formula, case, functional, remark, solution energy (taking up monoclinic HfO2 and giving off fluorite CeO2) [eV per Hf], change in vacuum-level discontinuity on dopant incorporation (surface near the dopants minus remote surface) [eV]
freestanding (111)-oriented cubic fluorite CeO2 (Fm-3m) film 6 cation layers thick, "1×2 cell, bare, doped with 1 Hf for Ce per 102 Å² cell, dopants in the second cation layer", LDA on r2SCAN+rVV10 geometries, not checked against measurements, 0.769, 0.00